{"compound": "TiVO₄", "space_group": "I4₁md, #109", "system": "(110) facet, film thickness 11.4 Å", "method": "HISS", "theoretical E_gap [eV]": 2.32}
{"compound": "ZrCo₃Ni₃Ge₆", "space_group": "P31m, #157", "system": "neutral Ni vacancy defect, 39-atom cell, μi = μi(pure element)", "method": "DFT (r2SCAN)", "formation energy E_f [eV]": 0.80}
{"compound": "KAgO₂", "space_group": "Cmcm, #63", "method": "DFT (PBEsol)", "mean atomic volume [A^3/atom]": 18.7}
{"compound": "Pd₃AuSb₈", "space_group": "R-3, #148", "system": "(0001) facet, film thickness 11.3 Å", "method": "DFT (r2SCAN)", "WF [eV]": 4.44}